Simulation summary

## Y$_3$Ir$_2$Ga$_9$ (space group #71)
r²SCAN results
colour CIELAB (L*): 80
colour CIELAB (a*): 3
colour CIELAB (b*): 2
colour CIELAB (C*): 4

## Ca$_2$Cu$_4$SnAs$_3$ (space group #115)
r²SCAN results
states at the Fermi level: 0.29 per eV per atom

## CdZnTeSe (space group R3m)
r2SCAN+rVV10 results
hole mass (in the ab plane): 0.39 m_e
hole mass (along c): 2.6 m_e

## Cs$_3$Sb$_2$I$_6$Br$_3$ (space group #164)
r2SCAN+rVV10 results
electrons per atom (filled shells, Cs 5p): 6.0
band centre from the valence band top (filled shells, Cs 5p): -7.92 eV
electrons per atom (filled shells, Sb 5s): 1.9
band centre from the valence band top (filled shells, Sb 5s): -8.28 eV
electrons per atom (filled shells, Sb 5p): 2.4
electrons per atom (filled shells, I 5p): 5.4

## brannerite-type MgV$_2$O$_6$ (space group #12)
r²SCAN results
elastic constant (C46): -2.6 GPa

## MnNi5Te (space group P4/mmm)
r²SCAN results
permittivity at 633 nm (ε1): -11
permittivity at 633 nm (ε2): 23

## CsHgCl$_3$ (space group #145)
r2SCAN+rVV10 results
formation energy: -1.50 eV per atom

## GdThAu$_2$ (space group #31)
r²SCAN results
states at the Fermi level: 0.85 per eV per atom

## LiMnIO$_6$ (space group #149)
r²SCAN results
distance to the next valence band of its spin: 0.17 eV

## Nb6Ni16Si7 (space group Fm-3m)
r²SCAN results
mean Bader basin volume (Nb): 14.1 Å³
mean Bader basin volume (Ni): 11.6 Å³
mean Bader basin volume (Si): 11.1 Å³

## NiMn$_2$O$_8$ (space group #147)
r2SCAN+U+rVV10 results
shear modulus: 22.6 GPa
Young's modulus: 52.5 GPa
Poisson ratio: 0.16
density: 3.44 g/cm³
hydrostatic bulk modulus: 26.0 GPa
universal anisotropy index: 1.2

## Pd$_3$CuZn$_{12}$ (space group #123)
r²SCAN results
electrons per atom (filled shells, Pd 4d): 9.6
band centre from the Fermi level (filled shells, Pd 4d): -3.60 eV
electrons per atom (filled shells, Cu 3d): 9.8
band centre from the Fermi level (filled shells, Cu 3d): -3.50 eV
electrons per atom (filled shells, Zn 3d): 10
band centre from the Fermi level (filled shells, Zn 3d): -7.84 eV

## Rb$_2$K$_3$IrO$_6$ (space group #12)
r²SCAN results
gap slope with pressure: -5.9 meV/GPa
theoretical gap slope with log volume: 0.21 eV
theoretical least direct gap slope with log volume: 0.17 eV
log moment slope with log volume: 0.08
hydrostatic bulk modulus: 35.6 GPa

## Zr$_4$PdPt (space group #124)
r²SCAN results
permittivity at 633 nm (ε1): -6.2
permittivity at 633 nm (ε2): 22

## LiYbP$_4$O$_{12}$ (space group #15)
HSE06 results
theoretical band gap: 4.95 eV

## Y$_3$PdSn$_3$Ge$_2$ (space group #189)
r²SCAN results
colour CIELAB (L*): 80
colour CIELAB (a*): -1
colour CIELAB (b*): 3
colour CIELAB (C*): 4

## CaNi$_4$Cu (space group #216)
r²SCAN results
plasma frequency: 3.59 eV
rms Fermi velocity: 3.06 ×10⁵ m/s
resistivity times mean free path: 12.8 ×10⁻¹⁶ Ω m²
spin polarisation of current: -4 %

## YPtZn$_2$Ga (space group #44)
r²SCAN results
width of hyperbolic range: 0.00 eV
mean interband ε2 from 800 to 2500 nm: 37

## Rb3IO5 (space group Cmcm)
r²SCAN results
nearest neighbours (I–O): 1.83 Å
nearest neighbours (Rb–O): 2.76 Å

## C$_8$H$_4$F$_3$NO$_3$ (space group #62)
r2SCAN+rVV10 results
hole mass (along b): 6.0 m_e
hole mass (along a): 9.9 m_e
hole mass (along c): 24 m_e

## Sr$_8$GaAl$_2$ (space group #12)
r²SCAN results
log moment slope with log volume: 2.03
hydrostatic bulk modulus: 19.2 GPa

## CaInSb (space group I4/mmm)
r2SCAN+rVV10 results
permittivity at 633 nm (ε1): -7.7
permittivity at 633 nm (ε2): 25

## CrSe$_2$ (space group #164)
r2SCAN+rVV10 results
volume: 20.3 Å³ per atom

## YPd$_4$Au$_3$O$_{12}$ (space group #204)
r²SCAN results
states at Fermi level with spin-orbit coupling: 0.44 per eV per atom